Simulation summary

Crystal & Case & Functional & Remark & log10 of that cell's dilute-gas permeability in mol/(m s Pa) at 25 °C & log10 of that cell's dilute-gas permeability in mol/(m s Pa) at 200 °C & log10 of that cell's dilute-gas permeability in mol/(m s Pa) at 400 °C \\
\hline
amorphous phase of GeS₂ & one Xe atom, at one cell's bottleneck, in a ring of 12 Ge and 12 S atoms, centred 2.73 Å from the nearest atom of the undisturbed glass, closest contact Xe to S 3.35 Å & transition-state theory on r2SCAN+rVV10 & not checked against measurements; a learned potential made the glass; the top is approximate, as no saddle converged; uncertain by an order of magnitude or more; a real film may be far more permeable & -22.9 & -19.6 & -17.8 \\
amorphous phase of GeSe₂ & one CO molecule, at the migration bottleneck of one glass model, centred 2.44 Å from the nearest atom before gas insertion, tightest contact 2.56 Å from guest C to host Se & transition-state theory on r2SCAN+rVV10 & not checked against measurements; a learned potential made the glass; a lower path may be missing; uncertain by an order of magnitude or more; a real film may be far more permeable & -29.8 & -24.5 & -21.8 \\